At the r²SCAN level, Mg2TeO5 in C2/c shows a highest infrared-active longitudinal optical mode frequency of 842 cm^-1.
At the r²SCAN level, BaTm2ZnO5 in Pnma shows a highest infrared-active longitudinal optical mode frequency of 616 cm^-1.
According to r2SCAN and r2SCAN+rVV10, La3CuSiSe7 in P6_3 has a highest infrared-active longitudinal optical mode frequency of 448 cm^-1.
According to r²SCAN, Ca2GaAlO5 in Ima2 has a highest infrared-active longitudinal optical mode frequency of 763 cm^-1.
At the r²SCAN level, BaSrMgSi2O7 in P21 shows a highest infrared-active longitudinal optical mode frequency of 1064 cm^-1.
At the r²SCAN level, La3ScO6 in R-3 shows a highest infrared-active longitudinal optical mode frequency of 582 cm^-1.
According to r2SCAN and r2SCAN+rVV10, Nb(S2)(P2S6) in Cmce has a highest infrared-active longitudinal optical mode frequency of 637 cm^-1.
According to r²SCAN, K3(B12H12)Br in R-3m has a highest infrared-active longitudinal optical mode frequency of 2622 cm^-1.
At the PBEsol+U level, VCoAs in Pnma shows a highest infrared-active longitudinal optical mode frequency of 326 cm^-1.
According to r²SCAN, ordered Ga1.75Al0.25O3 in P-1 has a highest infrared-active longitudinal optical mode frequency of 805 cm^-1.
At the r²SCAN level, KOH in P2_1/c shows a highest infrared-active longitudinal optical mode frequency of 3596 cm^-1.
At the r2SCAN and r2SCAN+rVV10 level, Cs3As2Cl9 in P-3m1 shows a highest infrared-active longitudinal optical mode frequency of 311 cm^-1.
According to r²SCAN, Nd4N2Se3 in C2/c has a highest infrared-active longitudinal optical mode frequency of 561 cm^-1.
According to r2SCAN and r2SCAN+rVV10, Ba2SnTe2S2 in P2_1/m has a highest infrared-active longitudinal optical mode frequency of 359 cm^-1.
At the r2SCAN+U and HSE06 level, SrLaCrO4 in I4mm shows a highest infrared-active longitudinal optical mode frequency of 744 cm^-1.
At the r2SCAN and r2SCAN+rVV10 level, InP in P4_2/mnm shows a highest infrared-active longitudinal optical mode frequency of 359 cm^-1. In experiments on InP (F-43m), the zone-centre LO phonon is 43 meV, or 347 cm⁻¹ (low temperature, photoluminescence phonon replicas).